Computed values

Within DFT-r2SCAN, Sc5Ge4(100) surface (space group No. 62) is found to have a surface energy σ of 1.37 J/m^2.
The (11-3) surface of SrCaLaBiO6 (space group Pc) was studied in DFT-r2SCAN, where its surface energy σ equals 1.07 J/m^2.
Within DFT-r2SCAN, the (110) surface of Na4Al3HSi3O12 (space group P-43n) is found to have a surface energy σ of 0.86 J/m^2.
Within DFT-r2SCAN, MnGaO3(001) surface (space group No. 2) is found to have a surface energy σ of 0.82 J/m^2.
NaSnN(10-10) surface (space group No. 186) was studied in r²SCAN+rVV10, where its surface energy σ equals 1.00 J/m^2.
Within DFT-r2SCAN, the (112) surface of Li3Zn4AsS8 (space group P-4) is found to have a surface energy σ of 0.51 J/m^2.
Within DFT-r2SCAN, LiScZr15O31(100) surface (space group No. 1) is found to have a surface energy σ of 1.09 J/m^2.
Within DFT-r2SCAN, La2CuGa3(10-11) surface (space group No. 191) is found to have a surface energy σ of 1.10 J/m^2.
CeNiGe3(101) surface (space group No. 107) was studied in DFT (LDA), where its surface energy σ equals 1.28 J/m^2.
Within DFT-r2SCAN, the (110) surface of LaMgGe (space group P4/nmm) is found to have a surface energy σ of 0.94 J/m^2.
The (113) surface of IrPt3Si2 (space group P-4m2) was studied in DFT-r2SCAN, where its surface energy σ equals 2.07 J/m^2.
Ga3AlP4(001) surface (space group No. 121) was studied in DFT-r2SCAN, where its surface energy σ equals 1.24 J/m^2.
ScZrTe4(100) surface (space group No. 10) was studied in r²SCAN+rVV10, where its surface energy σ equals 0.20 J/m^2.
Within r²SCAN+U, inverse spinel NiAl2O4(110) surface (space group No. 91) is found to have a surface energy σ of 1.48 J/m^2.
Ti27S52(001) surface (space group No. 5) was studied in r²SCAN+rVV10, where its surface energy σ equals 0.15 J/m^2.
Within DFT-r2SCAN, MgBeSn2P4(101) surface (space group No. 82) (remark: may be polar) is found to have a surface energy σ of 1.03 J/m^2.
AgZn2GaTe4(102) surface (space group No. 121) was studied in DFT-r2SCAN, where its surface energy σ equals 0.31 J/m^2.
Within DFT-r2SCAN, quaternary Heusler TiFeCoAl(331) surface (without spin polarization) (remark: may be polar) is found to have a surface energy σ of 3.27 J/m^2.
Within DFT-r2SCAN, Ni2Pt3(0001) surface (space group No. 166) is found to have a surface energy σ of 1.12 J/m^2.
Within DFT-r2SCAN, HfSnO4(501) surface (space group No. 10) is found to have a surface energy σ of 1.22 J/m^2.
Within DFT-r2SCAN, the (110) surface of KHg4Ga5S12 (space group P1) (remark: perhaps lowered by a distortion) is found to have a surface energy σ of 0.38 J/m^2.
CuAlSi2P4(121) surface (space group No. 82) was studied in r²SCAN+rVV10, where its surface energy σ equals 1.32 J/m^2.
NbCuAg(001) surface (space group No. 129) was studied in DFT-r2SCAN, where its surface energy σ equals 0.86 J/m^2.
Within DFT-r2SCAN, NaCuZnSiS4(112) surface (space group No. 82) is found to have a surface energy σ of 0.51 J/m^2.
Within DFT-r2SCAN, Hf6Ge11(001) surface (space group No. 1) is found to have a surface energy σ of 1.40 J/m^2.
Within DFT-r2SCAN, CuAl2PN4(213) surface (space group No. 121) (remark: may be polar) is found to have a surface energy σ of 2.52 J/m^2.
Within DFT-r2SCAN, the (20-21) surface of Ti2SiC (space group P63/mmc) is found to have a surface energy σ of 2.12 J/m^2.
Within DFT-r2SCAN, InAlAs2(110) surface (space group No. 33) is found to have a surface energy σ of 0.63 J/m^2.
Within DFT-r2SCAN, the (101) surface of TaVO4 (space group I-4m2) is found to have a surface energy σ of 1.00 J/m^2.
A (110) slab of Mg4(SO4)3(SeO4) (space group No. 115) was studied in DFT-r2SCAN, where its surface energy σ equals 0.50 J/m^2.
TlIn7Ga16N24(10-1) surface (space group No. 6) was studied in DFT-r2SCAN, where its surface energy σ equals 1.65 J/m^2.
Within DFT-r2SCAN, MgNiIr5CdB2(102) surface (space group No. 10) is found to have a surface energy σ of 2.11 J/m^2.